Task: estimate the r2SCAN molecular dynamics result for the recoil ejection of H from the surface of H-modified W(110) (1.2 H nm⁻² added to the bare surface) (single trajectory, topmost H bonded to 3 W atoms of the slab and given 3.276 eV of kinetic energy along the outward normal, 0.85 nm² supercell, T = 0 K).
Answer: atomic-sphere-projected spin magnetic moment of the hydrogen at 2.21 fs into the trajectory 0.00 μ_B, atomic-sphere-projected spin magnetic moment of the hydrogen at 4.79 fs into the trajectory 0.00 μ_B, atomic-sphere-projected spin magnetic moment of the hydrogen at 8.27 fs into the trajectory 0.00 μ_B, atomic-sphere-projected spin magnetic moment of the hydrogen at 12.52 fs into the trajectory 0.32 μ_B and atomic-sphere-projected spin magnetic moment of the hydrogen at 19.65 fs into the trajectory 0.36 μ_B

Task: estimate the r2SCAN molecular dynamics result for the recoil ejection of H from the surface of initially bare Mo(110), then modified (added H: 3.6 per nm²) (kick along the outward normal to the H atom, which has 3 H-Mo bonds to the surface and is outermost, 0.84 nm² cell at 0 K, one trajectory after a recoil of 3.306 eV).
Answer: atomic-sphere-projected spin magnetic moment of the hydrogen at 2.19 fs into the trajectory 0.00 μ_B, atomic-sphere-projected spin magnetic moment of the hydrogen at 4.71 fs into the trajectory 0.00 μ_B, atomic-sphere-projected spin magnetic moment of the hydrogen at 7.39 fs into the trajectory 0.00 μ_B, atomic-sphere-projected spin magnetic moment of the hydrogen at 11.99 fs into the trajectory 0.30 μ_B and atomic-sphere-projected spin magnetic moment of the hydrogen at 18.72 fs into the trajectory 0.35 μ_B